[r2SCAN] 4H-SiC [P6_3mc, no. 186], point defect V_{C}, 4H polytype, charge +2, on the C site with 4 Si at 1.89 Å, atom: Si with 3 C at 1.85 Å, 2.0 Å from the defect (remark: the vacancy's electrons may be shared out unevenly): Bader charge of Si (ground state) = 2.22 e, change in the Bader charge of Si (from the perfect crystal) = -0.51 e